Simulation summary

| Crystal | Symmetry | Case | Theory | Result |
|---|---|---|---|---|
| PbO2 | - | (010) thin film, around 15 Å in thickness | r2SCAN meta-GGA | electron affinity 7.21 eV |
| orthorhombic Sr3In2Sn2 | Immm | - | DFT (PBEsol) | calculated band gap 0.00 eV |